According to HISS, Ni on Ge's site in rutile GeO2 (P42/mnm) (net spin 1 μB at charge -1 and 2 μB at charge -2) (remark: such values missed their lab check) has a vertical transition energy for radiative electron capture, initial charge state -1 of 1.30 eV, a vertical photoionization energy for electron emission from charge state -2 of 3.69 eV, a vertical emission energy for recombination of a valence band hole with the defect in charge state -2 of 1.35 eV and a vertical photoionisation energy for hole release from charge state -1 of 3.74 eV.

According to DD-r2SCAN, a nearest-neighbor $\mathrm{Ge_{Si}}$–$\mathrm{C_{Si}}$ pair in α-quartz SiO$_{2}$ (spin state with total moment 1 μB for defect charge +1 and 0 μB for defect charge 0) (remark: such values missed their lab check) has a vertical transition energy for radiative electron capture, initial charge state +1 of 4.84 eV, a vertical photoionization energy for electron emission from charge state 0 of 10.41 eV, a vertical emission energy for recombination of a valence band hole with the defect in charge state 0 of 0.17 eV and a vertical photoionisation energy for hole release from charge state +1 of 5.74 eV.

According to HISS, Bi on Si's site next to S on Si's site in diamond cubic Si (Fd-3m) (net spin 0 μB at charge +1 and 1 μB at charge 0) (remark: it has rearranged away from the named sites; such values missed their lab check) has a vertical transition energy for radiative electron capture, initial charge state +1 of 0.05 eV, a vertical photoionization energy for electron emission from charge state 0 of 0.12 eV, a vertical emission energy for recombination of a valence band hole with the defect in charge state 0 of 1.30 eV and a vertical photoionisation energy for hole release from charge state +1 of 1.36 eV.

According to DFT-HSE06, the point defect $\mathrm{Pt_{Ga}}$ in GaP (spin state with total moment 0 μB for defect charge -1 and 1 μB for defect charge -2) (remark: the spin is unsure; a lower electronic state was found; such energies were too low in their lab check) has a vertical transition energy for radiative electron capture, initial charge state -1 of 0.54 eV, a vertical photoionization energy for electron emission from charge state -2 of 1.06 eV, a vertical emission energy for recombination of a valence band hole with the defect in charge state -2 of 1.20 eV and a vertical photoionisation energy for hole release from charge state -1 of 1.72 eV.

At the DFT-HSE06 level, N on O's site in anatase TiO2 (I41/amd) (net spin 0 μB at charge +5 and 1 μB at charge +4) (remark: it has rearranged away from the named sites; one charge is never the lowest (negative U); the host also self-traps holes; such energies were too low in their lab check) shows a vertical emission energy for recombination of a valence band hole with the defect in charge state +4 of 0.75 eV.

At the HISS level, a nearest-neighbor $\mathrm{H_{i}}$–$\mathrm{Al_{Zr}}$ pair in ordered Hf$_{0.5}$Zr$_{0.5}$O$_{2}$ (Pc, no. 7) (net spin moment: 1 μB for charge -1, 0 μB for charge -2, metastable defect configuration for charge -2) (remark: one charge is never the lowest (negative U); the host also self-traps holes; such values missed their lab check) shows a vertical emission energy for recombination of a valence band hole with the defect in charge state -2 of 5.26 eV.

According to DFT-r2SCAN, a nearest-neighbor $\mathrm{In_{Ge}}$–$\mathrm{In_{Ge}}$ pair in Ge (spin state with total moment 0 μB for defect charge 0 and 1 μB for defect charge -1) (remark: the pair isn't bound at some charges; such energies were too low in their lab check) has a vertical transition energy for radiative electron capture, initial charge state 0 of 0.21 eV, a vertical photoionization energy for electron emission from charge state -1 of 0.35 eV, a vertical emission energy for recombination of a valence band hole with the defect in charge state -1 of 0.10 eV and a vertical photoionisation energy for hole release from charge state 0 of 0.24 eV.

At the DFT-HSE06 level, the point defect $\mathrm{C_{O}}$ in monoclinic ZrO$_{2}$ (P2$_{1}$/c, no. 14) (3-fold Zr-coordinated O site, mean distance 2.09 Å, total magnetic moment 2 μB for q = +2 and 1 μB for q = +1, metastable configuration for q = +2) (remark: one charge is never the lowest (negative U); the host also self-traps holes; such energies were too low in their lab check) shows a vertical emission energy for recombination of a valence band hole with the defect in charge state +1 of 1.75 eV and a vertical photoionisation energy for hole release from charge state +2 of 3.72 eV.

At the DD-r2SCAN level, a vacancy of B in BN (F-43m) (net spin 1 μB at charge -2 and 0 μB at charge -3) (remark: such values missed their lab check) shows a vertical transition energy for radiative electron capture, initial charge state -2 of 2.12 eV, a vertical photoionization energy for electron emission from charge state -3 of 3.37 eV, a vertical emission energy for recombination of a valence band hole with the defect in charge state -3 of 3.31 eV and a vertical photoionisation energy for hole release from charge state -2 of 4.56 eV.

At the HISS level, the point defect $\mathrm{Rh_{Ti}}$ in tetragonal SrTiO$_{3}$ (spin state with total moment 2 μB for defect charge +1 and 1 μB for defect charge 0) (remark: depends on the cell's size; may include a distortion of the host itself; such values missed their lab check) shows a vertical transition energy for radiative electron capture, initial charge state +1 of 1.95 eV, a vertical photoionization energy for electron emission from charge state 0 of 3.88 eV, a vertical emission energy for recombination of a valence band hole with the defect in charge state 0 of 0.17 eV and a vertical photoionisation energy for hole release from charge state +1 of 2.11 eV.

At the HISS level, the point defect $\mathrm{Te_{O}}$ in sapphire (Al$_{2}$O$_{3}$) (net spin moment: 1 μB for charge +3, 0 μB for charge +2, metastable defect configuration for charge +2) (remark: one charge is never the lowest (negative U); such values missed their lab check) shows a vertical transition energy for radiative electron capture, initial charge state +3 of 3.58 eV, a vertical photoionization energy for electron emission from charge state +2 of 6.90 eV, a vertical emission energy for recombination of a valence band hole with the defect in charge state +2 of 2.54 eV and a vertical photoionisation energy for hole release from charge state +3 of 5.86 eV.

According to DFT-HSE06, a nearest-neighbor $\mathrm{V_{Ga}}$–$\mathrm{S_{O}}$ pair in monoclinic Ga$_{2}$O$_{3}$ (Ga site with 4 O neighbours at a mean 1.84 Å and O site with 3 Ga neighbours at a mean 1.87 Å, magnetic moment 1 μ_B at q = +2 and 0 μ_B at q = +1, metastable configuration at q = +1) (remark: it has rearranged away from the named sites; one charge is never the lowest (negative U); the same atoms are lower as another defect; the host also self-traps holes; such energies were too low in their lab check) has a vertical emission energy for recombination of a valence band hole with the defect in charge state +1 of 1.41 eV.